{"formula": "Ga₄Ni₄Ca₃", "sg": "I4̄3m, no. 217", "case": "r²SCAN geometry", "xc": "PBEsol + Boltzmann transport with a constant mean free path", "remark": "not checked against measurements", "transverse orbital magnetoresistance Δρ/ρ (averaged over three axes, with field times mean free path at 100 T nm) [%]": 2.9, "transverse orbital magnetoresistance Δρ/ρ (averaged over three axes, with field times mean free path at 1000 T nm) [%]": 86, "longitudinal orbital magnetoresistance Δρ/ρ (averaged over three axes, with field times mean free path at 100 T nm) [%]": 1.5, "longitudinal orbital magnetoresistance Δρ/ρ (averaged over three axes, with field times mean free path at 1000 T nm) [%]": 22}
{"formula": "Ni₅SrP₃", "sg": "Cmcm, no. 63", "case": "r2SCAN-relaxed structure, a < c < b", "xc": "LAK + Boltzmann transport with a constant mean free path", "remark": "not checked against measurements", "transverse orbital magnetoresistance Δρ/ρ (averaged over three axes, with field times mean free path at 100 T nm) [%]": 2.5, "transverse orbital magnetoresistance Δρ/ρ (averaged over three axes, with field times mean free path at 1000 T nm) [%]": 61, "longitudinal orbital magnetoresistance Δρ/ρ (averaged over three axes, with field times mean free path at 100 T nm) [%]": 1.2, "longitudinal orbital magnetoresistance Δρ/ρ (averaged over three axes, with field times mean free path at 1000 T nm) [%]": 17}
{"formula": "IrBaGe₃", "sg": "I4mm, no. 107", "case": "r²SCAN geometry", "xc": "HSE06 + Boltzmann transport with a constant mean free path", "remark": "not checked against measurements", "transverse orbital magnetoresistance Δρ/ρ (averaged over three axes, with field times mean free path at 100 T nm) [%]": 0.53, "transverse orbital magnetoresistance Δρ/ρ (averaged over three axes, with field times mean free path at 1000 T nm) [%]": 26, "longitudinal orbital magnetoresistance Δρ/ρ (averaged over three axes, with field times mean free path at 100 T nm) [%]": 0.16, "longitudinal orbital magnetoresistance Δρ/ρ (averaged over three axes, with field times mean free path at 1000 T nm) [%]": 7.1}
{"formula": "YMo6Se8", "sg": "R-3", "case": "r2SCAN structure", "xc": "r2SCAN+SOC + Boltzmann transport with a constant mean free path", "remark": "not checked against measurements", "transverse orbital magnetoresistance Δρ/ρ (averaged over three axes, with field times mean free path at 100 T nm) [%]": 1.1, "transverse orbital magnetoresistance Δρ/ρ (averaged over three axes, with field times mean free path at 1000 T nm) [%]": 38, "longitudinal orbital magnetoresistance Δρ/ρ (averaged over three axes, with field times mean free path at 100 T nm) [%]": 0.68, "longitudinal orbital magnetoresistance Δρ/ρ (averaged over three axes, with field times mean free path at 1000 T nm) [%]": 26}
{"formula": "KAu5", "sg": "P6/mmm", "case": "r2SCAN structure", "xc": "r2SCAN + Boltzmann transport with a constant mean free path", "remark": "not checked against measurements", "transverse orbital magnetoresistance Δρ/ρ (averaged over three axes, with field times mean free path at 100 T nm) [%]": 2.2, "transverse orbital magnetoresistance Δρ/ρ (averaged over three axes, with field times mean free path at 1000 T nm) [%]": 49, "longitudinal orbital magnetoresistance Δρ/ρ (averaged over three axes, with field times mean free path at 100 T nm) [%]": 1.1, "longitudinal orbital magnetoresistance Δρ/ρ (averaged over three axes, with field times mean free path at 1000 T nm) [%]": 20}
{"formula": "CaZnSn", "sg": "P63mc", "case": "r2SCAN structure", "xc": "LAK + Boltzmann transport with a constant mean free path", "remark": "not checked against measurements", "transverse orbital magnetoresistance Δρ/ρ (averaged over three axes, with field times mean free path at 100 T nm) [%]": 2.1, "transverse orbital magnetoresistance Δρ/ρ (averaged over three axes, with field times mean free path at 1000 T nm) [%]": 120, "longitudinal orbital magnetoresistance Δρ/ρ (averaged over three axes, with field times mean free path at 100 T nm) [%]": 0.27, "longitudinal orbital magnetoresistance Δρ/ρ (averaged over three axes, with field times mean free path at 1000 T nm) [%]": 6.1}
{"formula": "Al₂BaGe₂", "sg": "I4/mmm, no. 139", "case": "r²SCAN geometry", "xc": "r2SCAN + Boltzmann transport with a constant mean free path", "remark": "not checked against measurements", "transverse orbital magnetoresistance Δρ/ρ (averaged over three axes, with field times mean free path at 100 T nm) [%]": 3.4, "transverse orbital magnetoresistance Δρ/ρ (averaged over three axes, with field times mean free path at 1000 T nm) [%]": 93, "longitudinal orbital magnetoresistance Δρ/ρ (averaged over three axes, with field times mean free path at 100 T nm) [%]": 0.66, "longitudinal orbital magnetoresistance Δρ/ρ (averaged over three axes, with field times mean free path at 1000 T nm) [%]": 9.5}
{"formula": "Cu₆Ca₂P₅", "sg": "I4/mmm, no. 139", "case": "r²SCAN geometry", "xc": "HSE06 + Boltzmann transport with a constant mean free path", "remark": "not checked against measurements", "transverse orbital magnetoresistance Δρ/ρ (averaged over three axes, with field times mean free path at 100 T nm) [%]": 3.2, "transverse orbital magnetoresistance Δρ/ρ (averaged over three axes, with field times mean free path at 1000 T nm) [%]": 78, "longitudinal orbital magnetoresistance Δρ/ρ (averaged over three axes, with field times mean free path at 100 T nm) [%]": 0.84, "longitudinal orbital magnetoresistance Δρ/ρ (averaged over three axes, with field times mean free path at 1000 T nm) [%]": 18}
{"formula": "PbPdCa", "sg": "P6̄2m, no. 189", "case": "r²SCAN geometry", "xc": "r2SCAN+SOC + Boltzmann transport with a constant mean free path", "remark": "not checked against measurements", "transverse orbital magnetoresistance Δρ/ρ (averaged over three axes, with field times mean free path at 100 T nm) [%]": 1.1, "transverse orbital magnetoresistance Δρ/ρ (averaged over three axes, with field times mean free path at 1000 T nm) [%]": 30, "longitudinal orbital magnetoresistance Δρ/ρ (averaged over three axes, with field times mean free path at 100 T nm) [%]": 0.33, "longitudinal orbital magnetoresistance Δρ/ρ (averaged over three axes, with field times mean free path at 1000 T nm) [%]": 7.1}
{"formula": "Sn₂Mg₂Ba", "sg": "P4/nmm, no. 129", "case": "r²SCAN geometry", "xc": "r2SCAN + Boltzmann transport with a constant mean free path", "remark": "not checked against measurements", "transverse orbital magnetoresistance Δρ/ρ (averaged over three axes, with field times mean free path at 100 T nm) [%]": 3.9, "transverse orbital magnetoresistance Δρ/ρ (averaged over three axes, with field times mean free path at 1000 T nm) [%]": 120, "longitudinal orbital magnetoresistance Δρ/ρ (averaged over three axes, with field times mean free path at 100 T nm) [%]": 0.88, "longitudinal orbital magnetoresistance Δρ/ρ (averaged over three axes, with field times mean free path at 1000 T nm) [%]": 7.3}
{"formula": "CdRuY₄", "sg": "F4̄3m, no. 216", "case": "r²SCAN geometry", "xc": "HSE06 + Boltzmann transport with a constant mean free path", "remark": "not checked against measurements", "transverse orbital magnetoresistance Δρ/ρ (averaged over three axes, with field times mean free path at 100 T nm) [%]": 6.7, "transverse orbital magnetoresistance Δρ/ρ (averaged over three axes, with field times mean free path at 1000 T nm) [%]": 200, "longitudinal orbital magnetoresistance Δρ/ρ (averaged over three axes, with field times mean free path at 100 T nm) [%]": 2.4, "longitudinal orbital magnetoresistance Δρ/ρ (averaged over three axes, with field times mean free path at 1000 T nm) [%]": 22}
{"formula": "dinickel germanide", "sg": "Pnma, no. 62", "case": "after r2SCAN structural relaxation, unit cell with b < a < c", "xc": "r2SCAN+SOC + Boltzmann transport with a constant mean free path", "remark": "not checked against measurements", "transverse orbital magnetoresistance Δρ/ρ (averaged over three axes, with field times mean free path at 100 T nm) [%]": 1.7, "transverse orbital magnetoresistance Δρ/ρ (averaged over three axes, with field times mean free path at 1000 T nm) [%]": 34, "longitudinal orbital magnetoresistance Δρ/ρ (averaged over three axes, with field times mean free path at 100 T nm) [%]": 0.66, "longitudinal orbital magnetoresistance Δρ/ρ (averaged over three axes, with field times mean free path at 1000 T nm) [%]": 11}